Within r²SCAN+rVV10 on r²SCAN geometries, one impact of a neutral 25 eV Ar atom on Si(100)-(2×1), with one H on each dimer atom (incident along the normal, on a line that passes 0.35 Å from H 1.4 Å above the top and 0.28 Å from Si at the top, slab at 0 K) (remark: not checked against measurements; a longer run might end differently; one trajectory, not a mean) is found to have a net impact-induced energy change after slab relaxation, counting departed species at rest and taking the unimpacted slab plus free projectile as zero of 2.65 eV.
One impact of a neutral 35 eV Ar atom on a-SiO₂ (free OH areal density 1.4 nm⁻²) (incident along the normal, aimed at a point 0.1 Å from the highest Si atom, on a line that passes 1.28 Å from O at the top and 1.96 Å from H 0.1 Å above the top, slab at 0 K) was studied in r2SCAN (remark: not checked against measurements; a longer run might end differently; one trajectory, not a mean; a learned potential made the glass), where its net impact-induced energy change after slab relaxation, counting departed species at rest and taking the unimpacted slab plus free projectile as zero equals 3.06 eV.
One impact of a neutral 35 eV Ar atom on clean monoclinic HfO₂(-111) surface (incident along the normal, aimed at a point 0.1 Å from the middle of the widest gap between the top atoms, on a line that passes 0.30 Å from O 2.0 Å below the top and 1.78 Å from Hf 1.5 Å below the top, slab at 0 K) was studied in PBEsol on r²SCAN geometries (remark: not checked against measurements; one trajectory, not a mean), where its net impact-induced energy change after slab relaxation, counting departed species at rest and taking the unimpacted slab plus free projectile as zero equals 2.49 eV.
One impact of a neutral 25 eV He atom on bare W(100) (incident along the normal, on a line that passes 1.46 Å from W at the top and 1.59 Å from W at the top, slab at 0 K) was studied in r2SCAN (remark: not checked against measurements; one trajectory, not a mean; too near zero to tell its sign), where its net impact-induced energy change after slab relaxation, counting departed species at rest and taking the unimpacted slab plus free projectile as zero equals 0.00 eV.
Within r²SCAN+rVV10 on r²SCAN geometries, one impact of a neutral 25 eV Ar atom on NH₂- and NH-containing a-Si₃N₄ in a rearranged atomic configuration (incident along the normal, aimed at a point 0.1 Å from the highest Si atom, on a line that passes 0.60 Å from H 0.7 Å above the top and 0.66 Å from N at the top, slab at 0 K) (remark: not checked against measurements; a longer run might end differently; one trajectory, not a mean; a learned potential made the glass) is found to have a net impact-induced energy change after slab relaxation, counting departed species at rest and taking the unimpacted slab plus free projectile as zero of 3.41 eV.